Simulation summary

[optB88-vdW//rev-vdW-DF2] elementary step Mo(PF2)2(PF3)3* + * → Mo(PF2)2(PF3)2* + PF3* on Mo(110) (remark: the same calculation in rev-vdW-DF2 missed its lab check; a bond is so stretched that an adsorbate may be little more than its pieces; the barrier may be too low, as DFT didn't follow the whole path): intrinsic activation energy of the surface step, from the adsorbed reactant = 0.23 eV
[rev-vdW-DF2] dissociation of adsorbed CH3NH2 into adsorbed CH2NH2 and H on Ru(10-15) (remark: this method missed its lab check): intrinsic activation energy of the surface step, from the adsorbed reactant = 0.47 eV, E_TS relative to the gas-phase reactant = -1.09 eV